First-principles data

When the reaction RuCl2(CO)3(g) + 2/3 SiH3CH3(g) → Ru(s) + 2/3 SiCl3CH3(g) + 3 CO(g) + H2(g) is calculated with ωB97M(2) with measured sublimation enthalpies (remark: the same calculation in ωB97M-V missed its lab check), the reaction enthalpy at 298 K is -0.45 eV.